{"formula": "Au5Ag4Zn (101) surface", "sg": "P4/mmm, No. 123", "case": "11.4 Å film", "xc": "r2SCAN+SOC", "E_vac − EF [eV]": 4.61}
{"formula": "AlNbC2 (10-10) surface", "sg": "R-3m, No. 166", "case": "9.0 Å film", "xc": "r2SCAN+SOC", "E_vac − EF [eV]": 4.46}
{"formula": "Ag2ZnF5", "sg": "Cmcm", "case": "(001) surface, 15.9 Å film", "xc": "HSE", "E_vac − EF [eV]": 7.53}
{"formula": "Ni3Sn2Sb (110) surface", "sg": "Cmcm, No. 63", "case": "17.7 Å film", "xc": "GGA-PBEsol", "E_vac − EF [eV]": 4.62}